Simulation summary

Crystal & Theory & Remark & Result & measured \\
\hline
AlₓGa₁₋ₓAs (x = 0.6875)/Ge heterojunction (substrate: AlAs₀.₇₅P₀.₂₅(110)) & HSE06 + spin-orbit coupling & - & hole barrier from the first layer into the second -1.05 eV; calculated first layer's gap 1.87 eV; calculated second layer's gap 0.668 eV & - \\
KTaₓSb₁₋ₓO₃ (x = 0.25)/KNbO₃ heterojunction (substrate: SrTiO₃(001)) & a dielectric-dependent hybrid + spin-orbit coupling & - & hole barrier from the first layer into the second -0.551 eV; calculated first layer's gap 3.58 eV; calculated second layer's gap 2.98 eV & - \\
AlₓGa₁₋ₓN (x = 0.125)/AlₓGa₁₋ₓN (x = 0.6875) heterojunction (substrate: GaN(0001)) & HSE06 + spin-orbit coupling & this method failed a lab check: barrier for holes & hole barrier from the first layer into the second 0.298 eV & - \\
Ge/GaP on GaAs0.5P0.5(110) & HSE06 + spin-orbit coupling & - & hole barrier from the first layer into the second 1.13 eV; calculated first layer's gap 0.556 eV; calculated second layer's gap 2.10 eV & the interface of Ge with GaP: valence band offset 0.8 eV (Ge's edge is the higher, Ge overlayer on f substrate, photoemission) \\
Al0.125Ga0.875As0.375Sb0.625/Al0.125Ga0.875As0.5Sb0.5 on InP(001) & HSE06 + spin-orbit coupling & - & hole barrier from the first layer into the second 0.157 eV; calculated first layer's gap 0.828 eV & - \\
LaScO3/CaZr0.75Ti0.25O3 on LaScO3(001) & a dielectric-dependent hybrid + spin-orbit coupling & - & hole barrier from the first layer into the second 0.280 eV; calculated first layer's gap 6.17 eV; calculated second layer's gap 4.84 eV & - \\
CdₓZn₁₋ₓO (x = 0.125)/MgₓZn₁₋ₓO (x = 0.1875) heterojunction (substrate: GaN(0001)) & HSE06 + spin-orbit coupling & this method failed a lab check: barrier for holes & hole barrier from the first layer into the second 0.173 eV & - \\
β-(InₓGa₁₋ₓ)₂O₃ (x = 0.125)/β-(AlₓGa₁₋ₓ)₂O₃ (x = 0.125) heterojunction (substrate: β-Al₀.₂₅Ga₁.₇₅O₃(−201)) & a dielectric-dependent hybrid + spin-orbit coupling & this method failed a lab check: barrier for holes & hole barrier from the first layer into the second 0.160 eV & - \\
In0.5625Al0.4375P/Ge on Ge(110) & HSE06 + spin-orbit coupling & - & hole barrier from the first layer into the second -1.25 eV; calculated first layer's gap 2.10 eV; calculated second layer's gap 0.716 eV & - \\
CdS₁₋ₓTeₓ (x = 0.25)/InₓGa₁₋ₓAs (x = 0.6875) heterojunction (substrate: InP(110)) & HSE06 + spin-orbit coupling & - & hole barrier from the first layer into the second -0.705 eV; calculated first layer's gap 1.38 eV; calculated second layer's gap 0.500 eV & - \\
In0.125Ga0.875N/Al0.9375Ga0.0625N on GaN(0001) & HSE06 + spin-orbit coupling & this method failed a lab check: barrier for holes & hole barrier from the first layer into the second 0.608 eV & - \\
BaₓSr₁₋ₓTiO₃ (x = 0.5)/NaTaO₃ heterojunction (substrate: K₀.₅Ag₀.₅TaO₃(001)) & a dielectric-dependent hybrid + spin-orbit coupling & - & hole barrier from the first layer into the second 0.488 eV; calculated first layer's gap 3.28 eV; calculated second layer's gap 4.17 eV & - \\